Within PBE+D3(BJ), ordered W0.75Mo0.25S1.75Se0.25 [P3m1, No. 156] is found to have a lattice constant a of 3.168 Å and a lattice constant c of 24.41 Å. A sheet of CrPCl [P3m1, No. 156] (2-layer) was studied in rev-vdW-DF2 (remark: doubtful), where its work function equals 6.4 eV. Ga3P3H2 [R3m, No. 160] was studied in PBE+D3(BJ), where its volume equals 17 Å³/atom. a Cs2O(11-20) slab [R-3m, No. 166] (10.7 Å thick layer) was studied in r2SCAN meta-GGA, where its ionization potential equals 2.0 eV.